[HSE06 ΔSCF] SiO2 film on the Si(001) substrate in model 3, Si atom (bonded to 1 H at 1.49 Å and 3 Si at 2.31 to 2.36 Å; 0.9 Å into the Si from the interface) in a stack (remark: atoms' shifts narrowly missed their lab check; one small model of the interface; the frozen core made Si's shifts 12% too large in test molecules): Si 2p BE shift (reference: mean Si⁰ peak position inside the Si layer) = 0.00 eV